Simulation summary

Q: What does PBEsol ΔSCF on r²SCAN+rVV10 geometries give for a surface N atom (bonded to 2 Si, and to Si of the adsorbate; 1.0 Å below the adsorbate-free surface's top heavy atom) beside the adsorbed product of the step N-H* + SiMe3(NMe2) → N-SiMe3* + HNMe2 on amorphous Si3N4 with 4.3 NH2 and 4.3 NH per nm² (coverage 0.86 per nm²) (remark: its lab check passed, but had no case like this; one small patch, and a learned potential made the glass; the surface is metastable, as it has a lower form; the product may have lower forms)?
A: The N 1s core-electron binding energy (CEBE) from the adsorbate-free substrate's vacuum level on a scale anchored to one measured line is 400.97 eV and the ΔBE(N 1s) vs. the substrate peak is -0.20 eV.